Simulation summary

At the transition-state theory on optB88-vdW//r2SCAN+rVV10 level, the reaction O-[C3H9Si]* + Ir(acac)3 → O-Ir(acac)2* + [C3H9Si]acac (Ir(acac)3 = tris(acetylacetonato)iridium) at a full inhibitor layer of (dimethylamino)trimethylsilane (bound by SiMe3(NMe2) + H* → SiC3H9* + C2H7N; 2.8 per nm²), less one molecule per cell, on a-SiO$_{2}$ slab with 4.1 surface OH per nm² (A = 1.45 nm², P = 10 Pa) (remark: not checked against measurements; a higher saddle may lie on the way; one patch of a glass that a learned potential made; the slab has a lower form; with estimated vibrations) shows a log10 of the rate constant from the adsorbed state in s⁻¹ at 250 °C of -19.9.